bare noncrystalline Al2O3, reaction SiMe3(NMe2) → SiMe3* + NMe2* (SiMe3(NMe2) = (dimethylamino)trimethylsilane), 1.11 nm² cell, gas at 10 Pa
functional: transition-state theory on rev-vdW-DF2//r2SCAN+rVV10
remark: this method missed its lab check on sticking probabilities; one patch of a glass that a learned potential made
Arrhenius activation energy referenced to the adsorbed state at 250 °C: 0.41 eV
base-10 logarithm of the unimolecular rate constant from the adsorbed state in s⁻¹ at 250 °C: 8.2
log10(k_−1/s⁻¹) for the reverse step at 250 °C: 4.8
base-10 logarithm of the per-site forward rate in s⁻¹ at 250 °C, assuming no reverse reaction: 4.3

hydroxylated α-quartz SiO2(0001) (9.7 geminal OH/nm²), surface O atom (bonded to H, and to F of the adsorbate; donating an H bond to O; 1.6 Å above the adsorbate-free surface's top heavy atom) beside reacted F2 (split into FHO (with OH from the slab, with no bond to the surface) and F (on Si)), coverage 0.70 per nm²
functional: r2SCAN ΔSCF on r2SCAN+rVV10 geometries
remark: its lab check passed, but had no case like this; other products may be lower
initial-state part of BE(O 1s) − BE(substrate O 1s): 2.19 eV

platinum (111) surface, bare before adsorption, with 1.2 × 10¹⁴ O atoms/cm² adsorbed, 0.80 nm² cell
functional: r2SCAN+rVV10
remark: r2SCAN+rVV10's magnetism here may be an artefact; this method missed its lab check on level shifts
work function (WF): 5.86 eV
shift in work function (ΔΦ) caused by the surface modification: 0.07 eV

reaction PbF(g) → Pb(g) + F(g)
functional: PBE0-D3(BJ)//ωB97X-D3(BJ)
remark: not checked against measurements; an atom's spin-orbit lowering may be too small
BDE at 0 K: 4.03 eV

clean (100)-oriented TiN surface, reaction Ru(tmm)(CO)3 → Ru(tmm)(CO)2* + CO* (Ru(tmm)(CO)3 = tricarbonyl(trimethylenemethane)ruthenium) at a full inhibitor layer of benzotriazole (bound by benzotriazole → C6H4N3* + ½ H2; 5.0 per nm²), 1.78 nm² cell, gas at 10 Pa
functional: transition-state theory on rev-vdW-DF2//r2SCAN+rVV10
remark: not checked against measurements; a surface atom is drawn up, over an unknown barrier; from a constrained structure, not a true saddle; its electronic state is in doubt; the final products' energy is unknown; with estimated vibrations
common logarithm of the net per-site reaction rate in s⁻¹ at 150 °C, competition from other reactions ignored: -74.9
common logarithm of the net per-site reaction rate in s⁻¹ at 250 °C, competition from other reactions ignored: -61.0
common logarithm of the net per-site reaction rate in s⁻¹ at 350 °C, competition from other reactions ignored: -51.6

gas-phase dissociative electron attachment e⁻ + Sn(tBu)(NMe2)3 → Sn(tBu)(NMe2)2 + NMe2⁻
functional: ωB97M-V//ωB97X-D3(BJ)
remark: not checked against measurements
thermodynamic energy threshold E_thr at 0 K: 2.02 eV

Cr-substituted polar orthorhombic Hf0.5Zr0.5O2 with Cr on 12.5% of cation sites and 3.12% of the O sites vacant to compensate it, stress-free, one quasi-random Hf14Zr14Cr4O62 cell, single domain, axis 1 the long one and 3 along the polarization as counted from fluorite
functional: DFT-PBEsol
remark: not checked against measurements
stress-form piezoelectric constant (e33): -1.91 C/m²
stress-form piezoelectric constant (e31): -1.22 C/m²
stress-form piezoelectric constant (e32): -1.32 C/m²
stress-form piezoelectric constant (e15): -0.13 C/m²
stress-form piezoelectric constant (e24): 0.56 C/m²

elementary step CCHCHCCHO* + * → CCHCHC* + HCO* on Ir(111)
functional: r2SCAN+rVV10//rev-vdW-DF2
remark: not checked against measurements
ΔE_rxn (species adsorbed separately): -0.44 eV

B1 magnesium monoxide, oxygen divacancy (VO–VO), charge +1, spin 1/2, about D2h symmetry, nucleus: O with 6 Mg at 2.09 to 2.13 Å, 2.09 Å from the atom with the most spin, mean of 8 alike
functional: hybrid DFT (HSE06)
¹⁷O A-tensor eigenvalue of smallest magnitude: -6.93 MHz
¹⁷O HFC principal value A_ii (second largest in magnitude): -6.96 MHz
principal component of A(¹⁷O) with the largest absolute value: -13.6 MHz
core-polarisation term of the isotropic ¹⁷O HFCC: 1.63 MHz

aqueous equilibrium [SnCl3]⁻ + Cl⁻ ⇌ [SnCl4]²⁻
functional: ωB97M-V/SMD//B3LYP-D4 with no outer waters
remark: this method missed its lab check; the method's mean absolute error on like measurements is 8.1 log units
log10 of the complex formation constant at 25 °C: -2.1
ΔG°_rxn(25 °C): 12.0 kJ/mol

LaCu2Si2 [I4/mmm], r2SCAN structure
functional: LAK
specific Sharvin conductance, (001) plane: 0.493 ×10¹⁵ S/m²
specific Sharvin conductance, (100) plane: 0.477 ×10¹⁵ S/m²
specific Sharvin conductance, (110) plane: 0.449 ×10¹⁵ S/m²
specific Sharvin conductance, (101) plane: 0.482 ×10¹⁵ S/m²
specific Sharvin conductance, (111) plane: 0.458 ×10¹⁵ S/m²

zinc blende gallium monoarsenide [F-43m], Si–vacancy complex (SiAs–VAs), charge +2
functional: DFT (r2SCAN)
remark: such values missed their lab check, which had only other elements; one k-point can split like atoms by about 0.3 eV
initial-state chemical shift of the gallium 2p binding energy for one atom 1.7 Å from the centre of the defect, referenced to the perfect lattice: 0.52 eV
mean initial-state Ga 2p binding energy shift of 2 atoms at 3.1 Å from the defect centre, relative to the pristine crystal: -0.04 eV
mean initial-state Ga 2p binding energy shift of 2 atoms at 3.6 Å from the defect centre, relative to the pristine crystal: 1.07 eV
initial-state chemical shift of the gallium 2p binding energy for one atom 4.2 Å from the centre of the defect, referenced to the perfect lattice: -0.03 eV
initial-state chemical shift of the gallium 2p binding energy for one atom 4.8 Å from the centre of the defect, referenced to the perfect lattice: 1.11 eV

an adlayer of SiCl on Si-terminated tetragonal WSi2(112), 1.24 nm² cell
functional: optB88-vdW//rev-vdW-DF2
remark: not checked against measurements; the surface itself rearranges
mean formation energy per adsorbate at 6.4 per nm², referenced to SiH4(g), HCl(g) and H2(g): -1.18 eV
mean formation energy per adsorbate at 10.5 per nm², referenced to SiH4(g), HCl(g) and H2(g): -0.92 eV

non-crystalline Y2O3, one H2O molecule, at one cell's lowest site, centred 2.17 Å from the nearest atom of the undisturbed glass, closest contact H to O 1.32 Å, at rest
functional: r2SCAN+rVV10
remark: a learned potential made the glass; for the intact gas, which may also react with the glass
harmonic vibrational frequency of the guest's highest mode with the glass atoms frozen: 3200 1/cm
2nd highest harmonic vibrational wavenumber of the guest in the rigid glass: 1590 1/cm
3rd highest harmonic frequency of the guest (host atoms fixed): 1510 1/cm
4th highest harmonic eigenfrequency of the guest with the glass immobilised: 1260 1/cm
5th highest harmonic eigenfrequency of the guest with the glass immobilised: 1050 1/cm
6th highest harmonic eigenfrequency of the guest with the glass immobilised: 900 1/cm

Ni2TaAl [Fm-3m], (111) top surface, current in that plane and perpendicular to [10-1], single crystal with fully diffuse surfaces
functional: RPBE + a Boltzmann size-effect model
remark: not checked against measurements; its bulk resistivity comes from a calculation that missed its lab check; the lattice has imaginary phonons at 295 K in one or more functionals
electrical resistivity at T = 295 K for a square cross-section interconnect line with 5 nm width: 87.5 μΩ-cm
electrical resistivity at T = 295 K for a square cross-section interconnect line with 10 nm width: 74.1 μΩ-cm
electrical resistivity at T = 295 K for a square cross-section interconnect line with 20 nm width: 67.8 μΩ-cm

amorphous InGaZnO4, Ga atom (bonded to 5 O; 3.51 Å from the defect) at an O vacancy holding two H (charge 0; as two H on metals; the missing O was bonded to 3 In and 1 Zn; nearest metals In at 2.1 Å, In at 2.3 Å, Zn at 2.3 Å, In at 2.4 Å and Zn at 2.9 Å)
functional: HSE06 on r2SCAN geometries
remark: such values missed their lab check; a learned potential made the glass; includes a lasting rearrangement of the glass
C_Q (e²qQ/h) of ⁷¹Ga: -20.0 MHz

atomic H adsorbed on Ru(0001) precovered with 1.9 (Cp) per nm², 1.59 nm² cell
functional: optB88-vdW//rev-vdW-DF2
remark: the same calculation in rev-vdW-DF2 missed its lab check on clean surfaces
E_form (ref. H2(g)): -0.53 eV

La-substituted polar orthorhombic HfO2 with La on 6.25% of cation sites and 1.56% of the O sites vacant to compensate it, (111) film at -2% biaxial strain, one quasi-random Hf30La2O63 cell
functional: DFT (r2SCAN)
remark: not checked against measurements
a: 5.236 Å
unit-cell edge b: 5.031 Å
lattice constant c: 5.093 Å

gas-phase reaction Al(CH3CH2CH2CH2)(CH3)2 → Al(C2H4)(CH3)2 + C2H5
functional: rev-vdW-DF2//PBE0-D3(BJ)
remark: not checked against measurements
molar reaction enthalpy at 298 K: 292.3 kJ/mol

self-trapped holes (a peroxide at charge +2) in amorphous In-Ga-Zn oxide (In:Ga:Zn = 4:2:3), on atoms within a few Å of an O site at the top of the valence band, originally bonded to Zn at 1.93 Å, Zn at 2.02 Å, In at 2.06 Å
functional: HISS
remark: a learned potential made the glass; not checked against measurements, and a related check on crystals missed; a single hole may be bound too weakly; one site in one model
(+2/+1) thermodynamic transition level below the conduction band edge: 1.74 eV
donor ionization energy (+1/0): 2.15 eV
(+2/+1) thermodynamic transition level above the valence band edge: 1.45 eV
(+1/0) thermodynamic transition level above the valence band edge: 1.04 eV

gaseous NEt2, name: diethylaminyl radical
functional: ωB97X-D3(BJ)
Hirshfeld charge per CH3 group: 0.01 e
Hirshfeld charge per CH2 group: 0.06 e
charge on the N atom from Hirshfeld population analysis (HPA): -0.15 e
ρ_spin per CH3 group (Hirshfeld): 0.01
ρ_spin per CH2 group (Hirshfeld): 0.12
Hirshfeld spin population ρ_spin(N): 0.75

polar orthorhombic (Pca21) HfO2 with La on 3.12% of the cation sites and Nb on 3.12% of the cation sites, stress-free, one quasi-random Hf30LaNbO64 cell
functional: hybrid DFT (HSE06)
remark: not checked against measurements
bulk modulus K (VRH): 208 GPa
isotropic aggregate shear modulus, (G_V + G_R)/2: 112 GPa

indium-doped wurtzite Ga0.75Sc0.25N (2.08% of cation sites), stress-free, one quasi-random Ga35Sc12InN48 cell
functional: r2SCAN+rVV10
theoretical density: 5.396 g cm⁻³
effective polar phonon frequency normal to the c axis: 541 1/cm
effective polar phonon frequency along the c axis: 480 1/cm

NiSi2 [Fm-3m], free-standing 1.34 nm diameter [110] nanowire, 41 atoms per repeat, as Ni14Si27, 300 K, current along the wire
functional: PBEsol on rescaled r2SCAN geometries
remark: not checked against measurements
G_ball (ΔE_F = -0.2 eV): 8.73 G₀
G_ball (ΔE_F = -0.1 eV): 7.45 G₀
G_ball (ΔE_F = +0.1 eV): 9.57 G₀
G_ball (ΔE_F = +0.2 eV): 10.2 G₀